DFT results

Calculations on trigonal Hf₃N₆VZr₂ (space group P3m1, no. 156) with SOGGA11 yield an electronic density of states near the Fermi level (within about 0.4 eV) of 0.434 states/eV per atom. With PET-OMat-S (machine-learned potential), we obtain for orthorhombic ordered CaAl₁.₅Ga₂.₅ (space group Amm2, no. 38) (+3% biaxial strain in the (010) plane, other dimensions held) a strain energy per atom of 13.41 meV per atom and a half-trace of the in-plane stress tensor (compression negative) of 3.202 GPa. Calculations on monoclinic C₁₀H₁₀Br₆IN₂P (space group C2/m, no. 12) (at 3 GPa) with PET-MAD-S 1.6+D3(BJ) (machine-learned potential) yield an average volume per atom of 13.7 A^3/atom. Calculations on CuPt-ordered GaP₀.₅As₀.₅ (space group R3m, no. 160) (at 0.5 GPa) with r2SCAN meta-GGA yield a volume change of -0.617 %. With vdW-DF, we obtain for rhombohedral O₆SiSnZn₂ (space group R3, no. 146) an average volume per atom of 10.7 A^3/atom. Calculations on monoclinic Cu₂MnSc₈ (space group C2/m, no. 12) with MACE-MPA-0 (machine-learned potential) yield an incompressibility of 66 GPa. Calculations on hexagonal Ag₂Ga₃Sr (space group P6/mmm, no. 191) with PBEsol+D3(BJ) yield an electronic density of states near the Fermi level (within about 0.2 eV) of 0.262 states/eV per atom. With rVV10, we obtain for triclinic C₁₈H₁₄O₂Se₂ (space group P1̄, no. 2) (-1.5% biaxial strain in the (010) plane) (remark: doubtful) a hole effective mass (harmonic mean over directions) of 1.216 m_0.